PBE0 run on Ca3La2Ag3BiF18 (space group P3) finished: magnetic moment = 0.00 μ_B/atom
r2SCAN meta-GGA run on m-Co4Al13 (space group C2/m) finished: magnetic moment = 0.00 μ_B/atom
r2SCAN meta-GGA run on NaAsS2 (space group R-3) finished: magnetic moment = 0.00 μ_B/atom
r2SCAN meta-GGA run on Ba2Ti3Ta4O18 (space group P21/c) finished: magnetic moment = 0.00 μ_B/atom
HSE06 hybrid DFT run on Ba2ZnF6 (space group I4/mmm) finished: magnetic moment = 0.00 μ_B/atom
r2SCAN meta-GGA run on NiZnSb (space group F-43m) finished: magnetic moment = 0.00 μ_B/atom
r2SCAN meta-GGA run on CsAuTe (space group Pmma) finished: magnetic moment = 0.00 μ_B/atom
r2SCAN meta-GGA run on Ag2(NO3)Br (space group Pnma) finished: magnetic moment = 0.00 μ_B/atom
r2SCAN meta-GGA run on B2 DyMg (remark: 4f moments left out) finished: magnetic moment = 0.00 μ_B/atom
r²SCAN+rVV10 run on Ti4VSiSb2 (space group I4/mcm) finished: magnetic moment = 0.00 μ_B/atom
r2SCAN meta-GGA run on Sr2Bi2S5 (space group Pnma) finished: magnetic moment = 0.00 μ_B/atom
r2SCAN meta-GGA run on orthorhombic ruthenium ditelluride finished: magnetic moment = 0.00 μ_B/atom
r²SCAN+rVV10 run on CoNbTe2 (space group P21/c) finished: magnetic moment = 0.00 μ_B/atom
r2SCAN meta-GGA run on SrNiAl4 (space group Cmcm) finished: magnetic moment = 0.00 μ_B/atom
r²SCAN+rVV10 run on Na2UGeO6 (space group P21/m) finished: magnetic moment = 0.00 μ_B/atom
r²SCAN+rVV10 run on CuMg2AlSe4 (space group I-42m) finished: magnetic moment = 0.00 μ_B/atom